First-principles data

Q: What does r2SCAN give for B6 Hf2 Ta3 (Cmmm, No. 65)?
A: The formation energy is -0.84 eV/atom.

Task: estimate the r2SCAN result for cubic cadmium telluride(2 1 1) surface.
Answer: surface energy 0.39 J/m2